First-principles data

When one Si guest atom on free-standing monolayer 1H-WS2 with a top-and-bottom pair of V_S (closest possible) is calculated with HSE06-D3(BJ) on r²SCAN+rVV10 geometries (remark: r2SCAN+rVV10 missed the one such barrier measured; bonds of the sheet break open; partly strain, at r2SCAN+rVV10's lattice constant), the through-sheet diffusion barrier measured from the landing position is 2.93 eV, the ΔE from the free atom to the saddle point for through-sheet diffusion is -1.53 eV and the relative energy of the penetration transition state, pristine-sheet adatom reference is -0.07 eV.